Formula	Symmetry	Case	Theory	Remark	Core-level Y 3d binding-energy shift (relative to Y on Hf's site at charge -1) [eV]	Initial-state part of the Y 3d shift (relative to Y on Hf's site at charge -1) [eV]	Final-state (screening) part of the Y 3d shift (relative to Y on Hf's site at charge -1) [eV]
HfZrO<sub>4</sub>	Pc, no. 7	Ti<sub>Hf</sub>–Y<sub>Hf</sub> center, polar orthorhombic phase, Hf and Zr in alternate (001) planes, charge -1, atom: Y with 7 O at 2.15 to 2.36 Å, part of the defect	r²SCAN ΔSCF	such values missed their lab check, which had only other elements	0.12	0.14	-0.02